Computed values

[PBEsol] Mg2SrP2 (P-3m1), +2.4% uniaxial strain along [0001]: energy relative to the unstrained cell = 3.581 meV/atom, uniaxial stress, positive in tension = 2.140 GPa
[optB88-vdW] Ba2Ag2SeTeF2 (P4mm), +3% biaxial strain in the (100) plane, other dimensions held: energy relative to the unstrained cell = 13.67 meV/atom, mean in-plane stress, positive in tension = 2.817 GPa
[r²SCAN] ZrMgN2 (R-3m), -3% biaxial strain in the (0001) plane: energy relative to the unstrained cell = 36.58 meV/atom, mean in-plane stress, positive in tension = -17.66 GPa
[PET-OMat-S (machine-learned potential)] Pt2PdFe (P4/mmm), -1.5% uniaxial strain along [110]: energy relative to the unstrained cell = 2.491 meV/atom, uniaxial stress, positive in tension = -3.756 GPa
[r²SCAN+D4] Cu3AgCl4 (I-42m), -1.6% biaxial strain in the (001) plane: energy relative to the unstrained cell = 0.615 meV/atom, mean in-plane stress, positive in tension = -0.297 GPa
[r²SCAN+D3(BJ)-ATM] bismuthinite (Bi2S3) (Pnma), -1.6% uniaxial strain along [001]: energy relative to the unstrained cell = 1.144 meV/atom, uniaxial stress, positive in tension = -0.920 GPa
[PET-OMAD-S (machine-learned potential)] BiIn2Pt4Ti4Sb (I-4), +4.5% uniaxial strain along [110]: energy relative to the unstrained cell = 18.74 meV/atom, uniaxial stress, positive in tension = 6.612 GPa
[rVV10] pyrophyllite dehydroxylate (Al2Si4O11), +2.25% biaxial strain in the (001) plane, other dimensions held: energy relative to the unstrained cell = 12.34 meV/atom, mean in-plane stress, positive in tension = 6.803 GPa